| formula | symmetry | functional | result |
|---|---|---|---|
| Ni7GaSi2 | I4/mmm, No. 139 | r2SCAN | shortest Ni–Si bond length 2.24 Å; shortest Ni–Ga bond length 2.49 Å; shortest Ni–Ni bond length 2.49 Å |
| Sc4IrAu3 | P4/mmm, No. 123 | r2SCAN | shortest Sc–Ir bond length 2.82 Å; shortest Sc–Au bond length 2.91 Å |
| Ca2Rh2Bi | C2/c, No. 15 | r2SCAN | shortest Rh–Rh bond length 2.57 Å; shortest Rh–Bi bond length 2.71 Å; shortest Ca–Rh bond length 3.04 Å |
| LiEuCu2F8 | I422, No. 97 | r²SCAN+U | shortest Cu–F bond length 1.90 Å; shortest Li–F bond length 2.30 Å; shortest Eu–F bond length 2.31 Å |
| V4W3Ru | Pmmm, No. 47 | r2SCAN | shortest V–Ru bond length 2.61 Å; shortest V–W bond length 2.62 Å |
| Rh2FeAl | P4/mmm | r2SCAN | shortest Rh–Al bond length 2.58 Å; shortest Rh–Fe bond length 2.59 Å |
| Na4MoO5 | I4, No. 79 | r2SCAN | shortest Mo–O bond length 1.79 Å; shortest Na–O bond length 2.27 Å |
| Sr2GaSnBi | Pmmn, No. 59 | r²SCAN+rVV10 | shortest Ga–Sn bond length 2.69 Å; shortest Ga–Bi bond length 2.73 Å; shortest Sr–Bi bond length 3.41 Å |
| Ca2Mg12Al7 | P-3 | r2SCAN | shortest Mg–Al bond length 2.86 Å; shortest Ca–Al bond length 3.27 Å |
| C5H5NCl2 | P21/m, No. 11 | r²SCAN+rVV10 | shortest H–N bond length 1.06 Å; shortest C–H bond length 1.08 Å; shortest C–C bond length 1.38 Å; shortest C–Cl bond length 1.72 Å; shortest H–Cl bond length 1.93 Å |
| In3Sn3Bi | P-1, No. 2 | r2SCAN | shortest In–Sn bond length 3.06 Å; shortest Sn–Bi bond length 3.06 Å; shortest In–In bond length 3.07 Å |
| La2Mn3IrSi4 | P-4m2, No. 115 | r2SCAN | shortest Ir–Si bond length 2.45 Å; shortest Mn–Si bond length 2.45 Å; shortest La–Si bond length 3.20 Å |